Computed values

| crystal | symmetry | case | method | γ_(001) for the most stable termination [J/m2] | work function of the most stable (001) termination [eV] |
|---|---|---|---|---|---|
| trigonal NOTi6 | P-31c | face: (0 0 1) | r2SCAN | 1.95 | 3.99 |